According to PET-MAD-S 1.6 (machine-learned potential), Al-site Hg (8-fold site) in Al3Rh2Nb (P4/mmm) (1 in 12) has a substitutional energy of 3.05 eV.
According to PBEsol, Ir-site Pt in Ir4ZrMg3 (P4/mmm) (1 in 16) has a substitutional energy of -1.00 eV.